Simulation summary

| Compound | Space group | System | Functional | Remark | Ionization energy [eV] |
|---|---|---|---|---|---|
| W2MoS4Se2 | - | atomically thin sheet | AM05 | - | 5.58 |
| trigonal Sn2GeSe6 | No. 162 | atomically thin sheet, 1-layer | rev-vdW-DF2 | - | 6.10 |
| hexagonal Na3Bi | P63/mmc | (0001) surface, 9.6 Å film | DFT (LDA) | - | 3.03 |
| rhombohedral ZnSiPAs | No. 160 | (11-20) slab, 3.8 Å thick layer | WC | - | 5.62 |
| orthorhombic Al2AsP | No. 26 | (010) slab, 13.6 Å thick layer | HSE06@PBE | - | 5.77 |
| SbAsO4 | - | F_O defect (site 3 of 3) in a sheet, 1 out of 16 | HSE06@PBE | doubtful | 6.73 |
| monoclinic InGaAs2 | No. 8 | (010) slab, 10.5 Å thick layer | DFT-PBE | - | 4.89 |
| K2NiF4-type K2MnF4 | - | (001) slab, 19.7 Å thick layer | DFT (LDA) | - | 2.37 |